Computed values

According to r2SCAN, a (011) slab of Ca2BiO4 (Pbam) has a work function Φ of 3.94 eV.
At the r2SCAN level, the (311) surface of MgTiNi2 (Fm-3m) (no spin) shows a work function Φ of 3.53 eV.
At the r2SCAN level, a (31-1) slab of Ru4O9 (C2/c) shows a work function Φ of 6.40 eV.
At the r2SCAN level, a (201) slab of ScPtGa (Pnma) shows a work function Φ of 3.76 eV.
At the r2SCAN level, a (201) slab of YAlB4 (Cmmm) shows a work function Φ of 3.96 eV.
At the r2SCAN+rVV10 level, a (111) slab of pyrite-type osmium diselenide shows a work function Φ of 5.41 eV.
At the r2SCAN level, a (20-1) slab of MoMn4C2 (C2/c) shows a work function Φ of 4.02 eV.
According to r2SCAN, a (110) slab of Hf8C2N3 (C2/m) has a work function Φ of 3.12 eV.
At the r2SCAN level, the (310) surface of YCo4Si2 (P42/mnm) shows a work function Φ of 3.93 eV.
At the r2SCAN level, a (112) slab of iron palladium (FePd) (I4_1/amd) shows a work function Φ of 4.71 eV.
According to r2SCAN+rVV10, a (100) slab of AgSbSe (P2_1/c) has a work function Φ of 4.30 eV.
At the r2SCAN level, a (10-13) slab of Zr2NiAs2 (P6_3/mmc) (spin-unpolarized) shows a work function Φ of 4.13 eV.
At the r2SCAN level, the (103) surface of LuMnCoSi2 (P4/nmm) shows a work function Φ of 4.03 eV.
At the r2SCAN level, the (001) surface of MnNbN (P4/nmm) shows a work function Φ of 3.48 eV.
At the r2SCAN level, a (110) slab of TaCo6Zn (Fm-3m) shows a work function Φ of 4.58 eV.
At the r2SCAN level, a (211) slab of KNaTc2O6 (Fm-3m) shows a work function Φ of 4.59 eV.
At the PBEsol level, a (100) slab of HfTi2Co4Sn2Sb (Imm2) shows a work function Φ of 4.21 eV.
According to PBEsol, a (013) slab of Co2Rh (Pnma) has a work function Φ of 5.01 eV.
At the PBEsol level, a (102) slab of MnFe (Pnma) (spin-unpolarized) shows a work function Φ of 4.80 eV.
At the r2SCAN level, a (112) slab of La3MnN5 (I4/mcm) shows a work function Φ of 1.72 eV.
According to r2SCAN, a (201) slab of CaPd4Si2 (P4_2/mnm) has a work function Φ of 4.04 eV.
According to r2SCAN, a (20-1) slab of Mn3PdP4 (P2_1/m) has a work function Φ of 5.04 eV.
According to r2SCAN, a (01-13) slab of CaTi2CN2 (P-3m1) has a work function Φ of 2.53 eV.
At the r2SCAN level, a (110) slab of Li8Au (I4/mmm) shows a work function Φ of 3.17 eV.